Computed values

Within DFT-HSE06, orthorhombic AlHg2RbTe4 (I222, #23) is found to have a theoretical band gap of 1.96 eV.